Q: What does LDA+SOC give for a sheet of UO2F2 (R-3m) (1 layer)?
A: The electron affinity χ is 7.06 eV.

Task: estimate the HISS result for the (110) face of Rb2TeO2F4 (No. 12) (10.4 Å film).
Answer: electron affinity χ 1.45 eV